Simulation summary

Task: estimate the r²SCAN result for intermetallic LaCo in No. 166.
Answer: cell length a 4.000 Å and lattice parameter c 22.25 Å

Task: estimate the PET-OMAD-S (machine-learned potential) result for intermetallic Pt12SnPb3 in No. 229.
Answer: G_VRH 48.28 GPa, Young's modulus (Voigt–Reuss–Hill average) 133.4 GPa, Γ-point frequency of the computational cell's topmost phonon branch 160.7 1/cm, energy relative to the composition-weighted average of Pt3Sn and Pt3Pb in their Pm-3m forms 0.427 meV per atom, Poisson's ratio (Hill) 0.382 and longitudinal sound speed in the polycrystalline material 3.623 km s⁻¹

Task: estimate the GGA-PBEsol result for Cl replacing O (Cl_O) (2-fold site) in strontium vanadium oxide (SrV3O7) in No. 59 (3.57% Cl).
Answer: calculated maximum gap around the Fermi energy 0.239 eV and calculated gap between the highest occupied and lowest unoccupied levels 0.239 eV

Task: estimate the HSE06 result for intermetallic Mo2IrCo(110) in No. 123 (3.8 Å film) (remark: doubtful: it includes the strain energy of another functional's geometry).
Answer: E_surf 3.14 J/m²

Q: What does HSE06 give for the neutral Mg vacancy (V_Mg) (next to 10 Mg and 2 Si) in magnesium zinc silicide (Mg14ZnSi) in No. 187 (32-atom cell)?
A: The density of states within about 0.4 eV of the Fermi energy is 0.353 states/eV per atom.

Q: What does HSE06 give for a thin film exposing the (11-20) face of rubidium magnesium chromium bromide (RbMgCrBr6) (about 10 Å thick)?
A: The maximum site-projected spin moment is 3.030 Bohr magnetons.

Task: estimate the r²SCAN result for intermetallic V2Pd in No. 129.
Answer: average volume per atom 13.8 Å³/atom

Q: What does GGA-PBEsol give for the (110) surface of Zr2TiNbN4 in P4mm (6.7 Å film)?
A: The work function is 2.59 eV.

Task: estimate the HSE06 result for S substituting for Te (site 1 of 2) in Cd2Zn2SeTe3 in C2 (1 in 12) (remark: doubtful: it includes the strain energy of another functional's geometry).
Answer: ΔE_sub -0.24 eV

Task: estimate the r²SCAN result for magnesium hafnium tantalum nitride (Mg3Hf2TaN6) in No. 12.
Answer: cell length a 13.66 Å, unit-cell parameter b 3.133 Å, lattice parameter c 6.280 Å, volumetric mass density 8.822 g cm⁻³, mean distance to the closest neighbouring atom 2.182 Å and conventional unit-cell parameter β 103.2 deg

Task: estimate the rVV10 result for a two-dimensional structure of Bi5SbSe3Te6 in No. 8 (2 layers) (remark: doubtful).
Answer: valence band maximum below the vacuum level 5.43 eV

Q: What does r²SCAN give for Zn replacing Au (Zn_Au) in strontium gold germanide (Sr2AuGe3) in No. 69 (1 in 4)?
A: The ΔE_sub is 0.91 eV.

Q: What does GGA-PBEsol give for intermetallic Ba2GaSn6(110) in No. 225 (7.2 Å film) (remark: doubtful)?
A: The density of states within about 0.2 eV of the Fermi energy is 0.506 states/eV per atom.

Task: estimate the PET-OMat-S (machine-learned potential) result for niobium palladium selenide (Nb5PdSe8) in No. 1 (close pair).
Answer: E_int of the pair (< 0 for attraction) -0.115 eV

Task: estimate the MACE-MPA-0+D3(BJ) (machine-learned potential) result for Hf2TiS4Se2 in No. 164.
Answer: E_f -1.46 eV atom⁻¹

Task: estimate the GGA-PBEsol result for ordered SrSe0.8Te0.2 in No. 87.
Answer: E_f -2.00 eV atom⁻¹

Q: What does GGA-PBEsol give for Rb2AsOF5 in No. 107?
A: The K0 is 19 GPa.

Task: estimate the GGA-PBEsol result for a (110) film of MgSc2Ir (about 9 Å thick (on the ordered crystal's own axes), with Co for the outermost Ir).
Answer: work function 3.55 eV

Q: What does AM05 give for Mg3Y3Ag2Zn in P31m?
A: The density of states within about 0.4 eV of the Fermi energy is 0.787 states/eV per atom.

Q: What does N12 give for Zn replacing In (Zn_In) (next to 1 As and 3 Sb) in InAl2As2Sb in No. 156 (1 in 8) (remark: doubtful: the moment doesn't fit the electron count, so bands are partly filled on this k-mesh)?
A: The total magnetic moment per cell is 0.586 Bohr magnetons and the maximum site-projected spin moment is 0.036 Bohr magnetons.

Q: What does HSEsol give for intermetallic WFePt2(110) in No. 123 (7.7 Å film)?
A: The work function is 4.88 eV.

Q: What does r²SCAN give for Fe replacing Ni (Fe_Ni) in platinum nickel phosphide (Pt5NiP) in No. 123 (1 in 4) (remark: doubtful: the cells may be in different spin or electronic states, so their differences needn't come from the stated change)?
A: The total magnetic moment per cell is 10.46 Bohr magnetons.

Q: What does AM05 give for W replacing Nb (W_Nb) in niobium germanide (NbGe2) in No. 181 (1 in 9)?
A: The density of states within about 0.4 eV of the Fermi energy is 0.353 states/eV per atom.

Task: estimate the rMS-RPBEl result for zirconium vanadium germanide (Zr3V2Ge3) in No. 193.
Answer: density of states within about 0.4 eV of the Fermi energy 0.609 states/eV per atom

Q: What does r²SCAN give for barium indium germanide (BaInGe) in No. 156?
A: The cell length a is 4.587 Å and the lattice parameter c is 5.226 Å.

Q: What does LDA give for P substituting for S in AgAuS in P21/m (1 in 12)?
A: The calculated gap between the highest occupied and lowest unoccupied levels is 0.000 eV.

Q: What does r2SCAN+rVV10 give for a neutral In vacancy (site 3 of 6) in In3PAs2 in P3m1 (48-atom cell, from the pure elements) (remark: doubtful: it includes the strain energy of another functional's geometry)?
A: The energy of formation is 3.79 eV.

Q: What does PBEsol+DMFT give for Ni2Cu4Sn7Sb in Pm?
A: The largest long-lived d-shell local moment in the paramagnetic state is 0.046 Bohr magnetons, the largest unscreened (instantaneous) d-shell local moment is 0.950 Bohr magnetons and the quasiparticle mass enhancement 1/Z is 1.067.

Q: What does r²SCAN give for indium gallium aluminum phosphide (In3GaAl3P7) in No. 160?
A: The cell length a is 3.997 Å and the lattice parameter c is 68.76 Å.

Q: What does HSE03 give for intermetallic Gd2Au2Sn(100) in No. 127 (3.9 Å film) (remark: doubtful)?
A: The density of states within about 0.2 eV of the Fermi energy is 0.550 states/eV per atom.

Task: estimate the GGA-PBEsol result for a neutral Fe vacancy (7-fold site) in ScMo2Fe9 in R-3m (36-atom cell).
Answer: density of states within about 0.4 eV of the Fermi energy 1.240 states/eV per atom, degree of spin polarisation around EF 0.54 %, total magnetic moment per cell 26.2 Bohr magnetons and maximum site-projected spin moment 1.837 Bohr magnetons

Q: What does HSE06 give for Mn replacing Cd (Mn_Cd) (next to 3 S and 3 Se) in PbCd4S3Se2 in No. 12 (1 in 12)?
A: The calculated maximum gap around the Fermi energy is 1.070 eV, the calculated gap between the highest occupied and lowest unoccupied levels is 1.070 eV, the total magnetic moment per cell is 5 Bohr magnetons and the maximum site-projected spin moment is 4.599 Bohr magnetons.